Computed values

compound	space group	method	remark	result
VMnCd	I4mm	MACE-MPA-0 (machine-learned potential)	-	elastic stiffness constant C44 72.54 GPa; Poisson's ratio νH in the Hill approximation 0.254; longitudinal wave velocity of the polycrystalline aggregate 4.631 km s⁻¹; polycrystalline shear wave velocity 2.659 km s⁻¹; θD^el 355.0 K
In7P5Sb2	R3m	PBEsol	-	elastic stiffness constant C44 23.08 GPa; Poisson's ratio νH in the Hill approximation 0.304; Vickers hardness (empirical model) 3.890 GPa; longitudinal wave velocity of the polycrystalline aggregate 4.227 km s⁻¹; polycrystalline shear wave velocity 2.244 km s⁻¹; θD^el 246.2 K
Mg3ZnTi2O8	R-3m	rigid-ion Morse (force field)	-	elastic stiffness constant C44 68.82 GPa; Poisson's ratio νH in the Hill approximation 0.293; longitudinal wave velocity of the polycrystalline aggregate 8.123 km s⁻¹; polycrystalline shear wave velocity 4.396 km s⁻¹; θD^el 662.2 K
In4Al2PSb5	P3m1	PBEsol	-	elastic stiffness constant C44 18.92 GPa; Poisson's ratio νH in the Hill approximation 0.297; Vickers hardness (empirical model) 3.385 GPa; longitudinal wave velocity of the polycrystalline aggregate 3.894 km s⁻¹; polycrystalline shear wave velocity 2.091 km s⁻¹; θD^el 221.0 K
SrCu2Al	R-3m	PET-MAD-S 1.6 (machine-learned potential)	-	elastic stiffness constant C44 13.81 GPa; Poisson's ratio νH in the Hill approximation 0.281; longitudinal wave velocity of the polycrystalline aggregate 4.344 km s⁻¹; polycrystalline shear wave velocity 2.398 km s⁻¹; θD^el 286.9 K
ScGaAlN3	I4mm	PET-OMAD-S (machine-learned potential)	-	elastic stiffness constant C44 185.3 GPa; Poisson's ratio νH in the Hill approximation 0.216; longitudinal wave velocity of the polycrystalline aggregate 8.892 km s⁻¹; polycrystalline shear wave velocity 5.352 km s⁻¹; θD^el 824.9 K
MgCdZn2S4	P-42m	SevenNet-0 (machine-learned potential)	-	elastic stiffness constant C44 32.62 GPa; Poisson's ratio νH in the Hill approximation 0.330; longitudinal wave velocity of the polycrystalline aggregate 5.031 km s⁻¹; polycrystalline shear wave velocity 2.535 km s⁻¹; θD^el 300.3 K
Ti2PdAl3	R-3m	EAM (force field)	doubtful: it relaxed to a cell whose proportions differ from the given one's by over 8%	elastic stiffness constant C44 30.06 GPa; Poisson's ratio νH in the Hill approximation 0.318; longitudinal wave velocity of the polycrystalline aggregate 4.829 km s⁻¹; polycrystalline shear wave velocity 2.496 km s⁻¹; θD^el 323.3 K
Ti3W3Al2C4	P-3m1	PET-MAD-S 1.6 (machine-learned potential)	-	elastic stiffness constant C44 146.6 GPa; Poisson's ratio νH in the Hill approximation 0.225; longitudinal wave velocity of the polycrystalline aggregate 6.370 km s⁻¹; polycrystalline shear wave velocity 3.793 km s⁻¹; θD^el 537.9 K
La2NiSn	R3m	PET-OMat-S (machine-learned potential)	-	elastic stiffness constant C44 19.56 GPa; Poisson's ratio νH in the Hill approximation 0.173; longitudinal wave velocity of the polycrystalline aggregate 2.664 km s⁻¹; polycrystalline shear wave velocity 1.675 km s⁻¹; θD^el 183.9 K
Al4BNP4	R3m	PET-OMAD-S (machine-learned potential)	-	elastic stiffness constant C44 44.80 GPa; Poisson's ratio νH in the Hill approximation 0.286; Vickers hardness (empirical model) 7.729 GPa; longitudinal wave velocity of the polycrystalline aggregate 8.111 km s⁻¹; polycrystalline shear wave velocity 4.440 km s⁻¹; θD^el 580.0 K
ScNiSi	P-62m	PET-OMat-S (machine-learned potential)	-	elastic stiffness constant C44 91.13 GPa; Poisson's ratio νH in the Hill approximation 0.272; longitudinal wave velocity of the polycrystalline aggregate 6.770 km s⁻¹; polycrystalline shear wave velocity 3.790 km s⁻¹; θD^el 513.0 K
TaVNbRu	P4mm	MACE-MPA-0 (machine-learned potential)	-	elastic stiffness constant C44 51.88 GPa; Poisson's ratio νH in the Hill approximation 0.360; longitudinal wave velocity of the polycrystalline aggregate 5.380 km s⁻¹; polycrystalline shear wave velocity 2.513 km s⁻¹; θD^el 334.5 K
Rb2Ag2SeTe	P-6m2	PET-MAD-S 1.6 (machine-learned potential)	-	elastic stiffness constant C44 12.79 GPa; Poisson's ratio νH in the Hill approximation 0.262; longitudinal wave velocity of the polycrystalline aggregate 3.104 km s⁻¹; polycrystalline shear wave velocity 1.762 km s⁻¹; θD^el 183.4 K
Nb2MoRu4Ir	P4/mmm	MACE-MPA-0 (machine-learned potential)	-	elastic stiffness constant C44 89.68 GPa; Poisson's ratio νH in the Hill approximation 0.349; longitudinal wave velocity of the polycrystalline aggregate 5.528 km s⁻¹; polycrystalline shear wave velocity 2.659 km s⁻¹; θD^el 357.6 K
LaPdSi	P-6m2	MACE-MPA-0 (machine-learned potential)	-	elastic stiffness constant C44 30.71 GPa; Poisson's ratio νH in the Hill approximation 0.342; longitudinal wave velocity of the polycrystalline aggregate 3.998 km s⁻¹; polycrystalline shear wave velocity 1.957 km s⁻¹; θD^el 231.5 K
CaMnAs	P4/nmm	r2SCAN+D3(BJ)	doubtful	elastic stiffness constant C44 44.44 GPa; Poisson's ratio νH in the Hill approximation 0.201
Sc3SiN	P4/mbm	MACE-MPA-0 (machine-learned potential)	-	elastic stiffness constant C44 71.63 GPa; Poisson's ratio νH in the Hill approximation 0.252; longitudinal wave velocity of the polycrystalline aggregate 7.573 km s⁻¹; polycrystalline shear wave velocity 4.364 km s⁻¹; θD^el 570.9 K
Cd2HgZnSe4	P3m1	PET-MAD-S 1.6+D3(BJ) (machine-learned potential)	-	elastic stiffness constant C44 14.46 GPa; Poisson's ratio νH in the Hill approximation 0.356; longitudinal wave velocity of the polycrystalline aggregate 3.469 km s⁻¹; polycrystalline shear wave velocity 1.641 km s⁻¹; θD^el 183.3 K
InGa3Al3Sb7	R3m	PBEsol	-	elastic stiffness constant C44 24.83 GPa; Poisson's ratio νH in the Hill approximation 0.270; Vickers hardness (empirical model) 4.157 GPa; longitudinal wave velocity of the polycrystalline aggregate 4.169 km s⁻¹; polycrystalline shear wave velocity 2.341 km s⁻¹; θD^el 250.5 K
Li3CuCl4	I-42m	PET-OMat-S (machine-learned potential)	-	elastic stiffness constant C44 13.79 GPa; Poisson's ratio νH in the Hill approximation 0.353; longitudinal wave velocity of the polycrystalline aggregate 4.266 km s⁻¹; polycrystalline shear wave velocity 2.031 km s⁻¹; θD^el 248.7 K
Ta5Cr	P-3m1	SevenNet-0 (machine-learned potential)	-	elastic stiffness constant C44 18.52 GPa; Poisson's ratio νH in the Hill approximation 0.472; longitudinal wave velocity of the polycrystalline aggregate 3.631 km s⁻¹; polycrystalline shear wave velocity 0.834 km s⁻¹; θD^el 109.6 K
TiV3O6	R3	PBEsol	doubtful	elastic stiffness constant C44 123.5 GPa; Poisson's ratio νH in the Hill approximation 0.333; longitudinal wave velocity of the polycrystalline aggregate 8.437 km s⁻¹; polycrystalline shear wave velocity 4.220 km s⁻¹; θD^el 663.2 K
Sc2InN	P63/mmc	PET-OMat-S (machine-learned potential)	-	elastic stiffness constant C44 51.92 GPa; Poisson's ratio νH in the Hill approximation 0.213; longitudinal wave velocity of the polycrystalline aggregate 5.640 km s⁻¹; polycrystalline shear wave velocity 3.405 km s⁻¹; θD^el 432.4 K